Calculations on Pb on the Al site in LiZn2AlO4 (I-42m, No. 121) (1 in every 5 substituted) with PBE0 (remark: doubtful) yield a calculated largest spacing between adjacent energy levels near the Fermi level of 1.640 eV.
Calculations on a neutral vacancy on the O sublattice (site 3 of 4) in ordered Sn0.25Si0.75O2 (C2, No. 5) (24-atom supercell, referenced to the pure elements) with r²SCAN+rVV10 (remark: doubtful: it includes the strain energy of another functional's geometry) yield an energy of formation of 3.92 eV.
Calculations on Ti2Mn3PdCd2 (Fmmm, No. 69) with DFT (PBEsol) (remark: doubtful) yield a formation energy from the elements of 0.01 eV/atom.
With DFT (r2SCAN), we obtain for the (100) surface of NiBi4 (P4/nbm) (6.5 Å film) a calculated energy gap of 0.00 eV.
Calculations on Ag substituting for Ga in Ti2GaN (P63/mmc) (1 in 8) with DFT (r2SCAN) yield an a-axis length of 3.004 Å, a lattice parameter c of 13.31 Å, a doped-site bond distance d_avg, averaged over the 12 nearest neighbours of 2.910 Å and a ΔV_atom/V_atom of 0.914 %.
With DFT (PBEsol), we obtain for BaSrNi2O6 (P-6m2, No. 187) (remark: doubtful) a relative permittivity ε_r (electronic contribution, averaged over directions) of 6.593 and a static refractive index n(0) averaged over directions of 2.568.
With DFT (PBEsol), we obtain for Mg2PtPd3 (Cmmm, No. 65) a lowest optical phonon frequency at Γ (imaginary shown as negative) of 104.4 1/cm.
Calculations on MnFe2Al (F-43m, No. 216) with DFT (r2SCAN) yield a density of states within about 0.4 eV of the Fermi energy of 0.903 states/eV per atom, a spin polarization near the Fermi level of -0.44 % and a max. atomic spin moment m_s of 3.241 Bohr magnetons.
Calculations on neutral Pd on the In site (next to 3 Au and 6 Pd) in PdNiAuIn2 (P3m1, No. 156) (30-atom supercell, referenced to the pure elements) with PET-OMat-S (machine-learned potential) yield an energy of formation of 0.80 eV.
Calculations on VHf2NbC4 (P-1) with DFT (r2SCAN) yield a density of states within about 0.4 eV of the Fermi energy of 0.372 states/eV per atom.
Calculations on SrV2O6 (strontium metavanadate) (C2/c, No. 15) with DFT (PBEsol) yield a lowest optical phonon frequency at Γ (imaginary shown as negative) of 27.03 1/cm.
With TM, we obtain for the (10-11) surface of PtAu2 (P-3m1) (11.6 Å film) a density of states within about 0.2 eV of the Fermi energy of 0.467 states/eV per atom.
With DFT (r2SCAN), we obtain for Ag on the Pt site in La4Pt (I4/m, No. 87) (1 in every 5 substituted) an energy of substitution of 1.80 eV.
With MACE-MPA-0+D3(BJ) (machine-learned potential), we obtain for an isolated sheet of HfPt2S3Se3 (Cm, No. 8) (3-layer) an energy of cleavage of 0.60 J/m².
Calculations on URhGa5 (P4/mmm, No. 123) with DFT (PBEsol) yield a density of states within about 0.4 eV of the Fermi energy of 0.918 states/eV per atom.
Calculations on CaMgW2O8 (I-4, No. 82) with MACE-MPA-0 (machine-learned potential) (remark: doubtful: the cell and its end members may not have kept one structure) yield an energy of mixing ΔE_mix (reference states: CaWO4 and MgWO4, both in space group I41/a) of 23.40 meV atom⁻¹.